Within r2SCAN+rVV10, Ag adatom on free-standing 1L 1H-MoS2 with a V_Mo + 3V_S defect complex of adjacent sites, cut from the upper face (at the highest point of the minimum-energy path through the sheet) is found to have an energy cost of deforming the sheet of 1.00 eV.
Within r2SCAN+rVV10, one Al atom on free-standing monolayer 1H-WSe2 with one Se vacancy in the upper face (at the transition state for passing through) is found to have an energy cost of deforming the sheet of 5.34 eV.
Within r2SCAN+rVV10, Ru adatom on a free-standing 1T-HfSe2 monolayer with a nearest-neighbour Se divacancy across the layer, one vacancy in the top and one in the bottom face (at the highest point of the minimum-energy path through the sheet) is found to have an energy cost of deforming the sheet of 1.25 eV.
Within r2SCAN+rVV10, single antimony atom on free-standing monolayer 1H-MoS2 with O in place of both S atoms of one column (at the highest point of the minimum-energy path through the sheet) (remark: the saddle is unconfirmed) is found to have an energy cost of deforming the sheet of 7.89 eV.
Within r2SCAN+rVV10, single Ni atom on freestanding pristine monolayer 1H-MoSe2 (at the highest point of the minimum-energy path through the sheet) is found to have an energy cost of deforming the sheet of 2.28 eV.
Cu adatom on free-standing 1L 1H-WS2 with a V_W + 3V_S defect complex of adjacent sites, cut from the upper face (at the highest point of the minimum-energy path through the sheet) was studied in r2SCAN+rVV10, where its energy cost of deforming the sheet equals 0.86 eV.
Within r2SCAN+rVV10, one Ti atom on free-standing monolayer graphene with a V2 defect singly H-terminated at all 4 rim sites (at the highest point of the minimum-energy path through the sheet) is found to have an energy cost of deforming the sheet of 2.93 eV.
one Zn adatom on free-standing monolayer h-BN with a tetravacancy (one N and its three neighbours removed) with O substituted at all 6 rim sites (at the highest point of the minimum-energy path through the sheet) was studied in r2SCAN+rVV10, where its energy cost of deforming the sheet equals 0.09 eV.
Within r2SCAN+rVV10, Mo adatom on free-standing single-layer hexagonal BN with an SW defect (at the highest point of the minimum-energy path through the sheet) (remark: the atom heals the defect) is found to have an energy cost of deforming the sheet of 7.22 eV.
single Au atom on freestanding pristine monolayer ZrS2 in the 1T phase (at the highest point of the minimum-energy path through the sheet) was studied in r2SCAN+rVV10, where its energy cost of deforming the sheet equals 3.49 eV.
a single Ru adatom on suspended single-layer 1H-MoS2 containing one S vacancy in its upper face, at 2% biaxial tension (at the highest point of the minimum-energy path through the sheet) was studied in r2SCAN+rVV10, where its energy cost of deforming the sheet equals 4.79 eV.
single Zn atom on freestanding 1T-ZrS2 monolayer with one S vacancy in the top S layer (at the highest point of the minimum-energy path through the sheet) was studied in r2SCAN+rVV10, where its energy cost of deforming the sheet equals 0.73 eV.
one Ga atom on free-standing pristine monolayer 1T-PtS2 (at the transition state for passing through) was studied in r2SCAN+rVV10, where its energy cost of deforming the sheet equals 4.99 eV.
one Cr atom on free-standing monolayer h-BN with a single N vacancy (at the transition state for passing through) was studied in r2SCAN+rVV10, where its energy cost of deforming the sheet equals 6.29 eV.
Within r2SCAN+rVV10, single Co atom on freestanding pristine monolayer HfS2 in the 1T phase (at the highest point of the minimum-energy path through the sheet) is found to have an energy cost of deforming the sheet of 2.28 eV.
one Sn atom on unsupported 1T-PtSe2 monolayer with one missing Pt atom (at the highest point of the minimum-energy path through the sheet) was studied in r2SCAN+rVV10, where its energy cost of deforming the sheet equals 1.96 eV.
Within r2SCAN+rVV10, single Au atom on freestanding pristine monolayer 1H-WS2 (at the highest point of the minimum-energy path through the sheet) is found to have an energy cost of deforming the sheet of 8.65 eV.
Within r2SCAN+rVV10, single Na atom on freestanding GaSe monolayer with one Se vacancy in the top Se layer (at the highest point of the minimum-energy path through the sheet) is found to have an energy cost of deforming the sheet of 1.96 eV.
single Cr atom on freestanding pristine monolayer 1H-WS2 (at the highest point of the minimum-energy path through the sheet) was studied in r2SCAN+rVV10, where its energy cost of deforming the sheet equals 5.26 eV.
single Hf atom on suspended single-layer 1H-MoS2 with one V_S in the top face (at the highest point of the minimum-energy path through the sheet) was studied in r2SCAN+rVV10, where its energy cost of deforming the sheet equals 7.67 eV.
single Sb atom on suspended single-layer 1H-MoSe2 with one V_Se in the top face (at the highest point of the minimum-energy path through the sheet) was studied in r2SCAN+rVV10, where its energy cost of deforming the sheet equals 6.00 eV.
Ta adatom on a free-standing 1T-PtS2 monolayer with a nearest-neighbour S divacancy across the layer, one vacancy in the top and one in the bottom face (at the highest point of the minimum-energy path through the sheet) was studied in r2SCAN+rVV10, where its energy cost of deforming the sheet equals 4.00 eV.
one Sr atom on free-standing pristine hexagonal bilayer SiO2 (at the transition state for passing through) was studied in r2SCAN+rVV10, where its energy cost of deforming the sheet equals 0.64 eV.
a single Pd atom on unsupported pristine monolayer hexagonal BN at 2% equibiaxial tensile strain (at the highest point of the minimum-energy path through the sheet) was studied in r2SCAN+rVV10, where its energy cost of deforming the sheet equals 10.64 eV.